First-principles data

| formula | symmetry | method | result |
|---|---|---|---|
| RbNaTlSb | R3m | r²SCAN+rVV10 | minimum Na–Sb interatomic distance 3.00 angstrom; minimum Na–Tl interatomic distance 3.34 angstrom; minimum Rb–Tl interatomic distance 3.74 angstrom |
| C$_{24}$H$_{27}$N$_3$O$_8$SZn | P1 | r²SCAN+rVV10 | minimum H–O interatomic distance 0.98 angstrom; minimum N–H interatomic distance 1.02 angstrom; minimum H–C interatomic distance 1.08 angstrom; minimum C–O interatomic distance 1.25 angstrom; nearest-neighbour C–C distance 1.34 angstrom; minimum N–C interatomic distance 1.34 angstrom |
| scandium iron aluminum germanide (Sc$_3$FeAl$_3$Ge$_2$) | P$\bar{6}$2m | r2SCAN | minimum Fe–Al interatomic distance 2.52 angstrom; minimum Al–Ge interatomic distance 2.62 angstrom; minimum Sc–Fe interatomic distance 2.71 angstrom |
| YCl4 | C2/m | r²SCAN+rVV10 | nearest-neighbour Cl–Cl distance 2.00 angstrom; minimum Y–Cl interatomic distance 2.63 angstrom |
| intermetallic Nb$_2$VFe | P4/mmm | r2SCAN | minimum Nb–Fe interatomic distance 2.69 angstrom; minimum Nb–V interatomic distance 2.69 angstrom |
| SrEuCmNbO$_6$ | P$\bar{1}$ | r2SCAN | minimum Nb–O interatomic distance 2.00 angstrom; closest curium–oxygen separation 2.32 angstrom; minimum Eu–O interatomic distance 2.46 angstrom; minimum Sr–O interatomic distance 2.48 angstrom |
| C$_6$H$_{18}$N$_4$O$_7$S$_2$ | P$\bar{1}$ | r²SCAN+rVV10 | minimum C–H interatomic distance 1.08 angstrom; minimum O–N interatomic distance 1.25 angstrom; minimum O–S interatomic distance 1.43 angstrom; minimum C–N interatomic distance 1.49 angstrom; minimum N–S interatomic distance 1.57 angstrom |
| silver copper platinum oxide (Ag$_2$CuPt$_2$O$_6$) | C2/m | r²SCAN+U | minimum Cu–O interatomic distance 1.99 angstrom; minimum Pt–O interatomic distance 2.02 angstrom; minimum Ag–O interatomic distance 2.09 angstrom |